Ga4CO4 in Cmc21, orthorhombic, at the lattice parameters of Al4CO4 | r²SCAN (remark: doubtful) | hole effective mass mh* harmonically averaged over directions: 0.979 m₀
PbAg2GeO4 in I222, orthorhombic | TPSS | hole effective mass mh* harmonically averaged over directions: 0.888 m₀ | median optical transition energy: 4.798 eV
Ti4CdAg in Pmmn, orthorhombic | HSE06 | bulk modulus K: 101 GPa
AuCu3 in Pmm2 | PBEsol | formation energy: 0.00 eV/atom [expt.: AuCu3 (phase not stated): formation enthalpy -6.84 kcal/mol, or -0.0742 eV/atom (298.15 K)]
TaAsSe in P4/nmm, tetragonal | WC | DOS near EF (about ±0.2 eV): 0.722 states/eV per atom
Rb2CuBrCl2I in Amm2 | HSE06 (remark: not the ground state; doubtful: two programs disagree under PBEsol) | largest on-site spin moment: 0.525 Bohr magnetons
PdCu4Ag2In2 in C2/m, monoclinic | r²SCAN | calculated band gap Eg: 0.00 eV
Tl2H4AsPO8 in C2, on the lattice of Cs2H4AsPO8 | r²SCAN | electron effective mass m*: 1.11 m₀
KHgN3O6 in R3, rhombohedral | vdW-DF-cx | electron effective mass m*: 1.01 m₀
TaAs in Cmcm, orthorhombic | r²SCAN | DOS near EF (about ±0.4 eV): 0.446 states/eV per atom | modulus of rigidity (Hill average): 97.09 GPa | Young's modulus (Voigt–Reuss–Hill average): 247.2 GPa | ν (Hill average): 0.273 | polycrystalline longitudinal elastic wave velocity vl: 4.986 km s⁻¹ | S-wave velocity of the polycrystalline material: 2.786 km s⁻¹
Hg3Al2Se6 in R3, rhombohedral | MACE-MPA-0 (machine-learned potential) | elastic stiffness coefficient c44: 13.47 GPa | ν (Hill average): 0.293 | polycrystalline longitudinal elastic wave velocity vl: 2.807 km s⁻¹ | S-wave velocity of the polycrystalline material: 1.520 km s⁻¹ | θD^el: 164.4 K
XeBr2 in I4/mmm, tetragonal | LDA | volume per atom: 39.0 Å³/atom